Formula & Symmetry & System & Theory & E$_{vac}$ − E$_{VBM}$ [eV] & measured \\
\hline
Ba4Sn3O10 & I4/mmm & (100) surface, ending in Ba4Sn3O10 over Ba4Sn3O10, from the bulk band edges & r2SCAN & 4.88 & - \\
BaAl2O4 & P6322 & (10-11) surface, ending in half a plane of O over O and Al, from the bulk band edges & r2SCAN & 6.53 & - \\
KIrF6 & R-3 & (11-20) surface, ending in F over F, F and KIr, from the bulk band edges & HSE06 & 8.76 & - \\
NaZn(SO4)F & C2/c & (130) surface, ending in 2 O over OF, from the bulk band edges & HSE06 & 8.62 & - \\
olivine-type Mg$_2$SiSe$_4$ (121) surface & - & terminated by Se over 2 Se, from the bulk band edges & HSE06 & 6.69 & - \\
Li$_8$Bi$_2$PdO$_{10}$ (20-5) surface & C2/m & terminated by Li$_8$Bi$_2$PdO$_{10}$ over Li$_8$Bi$_2$PdO$_{10}$, from the bulk band edges & r2SCAN & 5.45 & - \\
Cu2BeSnS4 & I-42m & (103) surface, ending in half a plane of Cu over S, from the bulk band edges & HSE06 & 5.76 & - \\
CaZnFe(AsO$_4$)$_2$(O$_2$) & P-1 & (010) face, terminated by Ca (out of CaFe) over O, from the bulk band edges & HSE06 & 6.66 & - \\
MoMn$_2$P$_{12}$ (001) surface & C2/c & terminated by P over Mn, from the bulk band edges & HSE06 & 5.14 & - \\
monoclinic Gd$_2$O$_3$ (100) surface & - & terminated by half a layer of O over GdO, from the bulk band edges & r2SCAN & 6.12 & - \\
PtVO$_4$ (100) surface & I4$_1$md & terminated by O over PtVO$_2$, from the bulk band edges & r2SCAN & 6.22 & - \\
AgCdGaTe$_3$ (010) surface & Cm & terminated by AgCdGaTe$_3$ over AgCdGaTe$_3$, from the bulk band edges & r²SCAN+rVV10 & 4.90 & - \\
InGaN2 & Pmc21 & (110) surface, ending in InGaN2 over InGaN2, from the bulk band edges & r2SCAN & 5.39 & - \\
SnO(SO$_4$) & C2/c & (110) face, terminated by O over OS, from the bulk band edges & r2SCAN & 9.86 & - \\
α-Mg$_3$Sb$_2$ (0001) surface & - & terminated by Mg over Sb, from the bulk band edges & r²SCAN+rVV10 & 3.52 & Mg3Sb2 (P-3m1): ionisation energy = 3.8 eV (photoemission threshold) \\
Ca$_2$Fe(PO$_4$)$_2$·4H$_2$O (011) surface & P-1 & terminated by CaH over 2 O, from the bulk band edges & r²SCAN+U & 3.75 & - \\